DFT results

crystal, symmetry, method, computed Eg [eV]
GeI₃, R-3, evGW0@r²SCAN, 4.18
ordered GaSe₀.₅S₀.₅, P2/m, HSE06 hybrid DFT, 2.21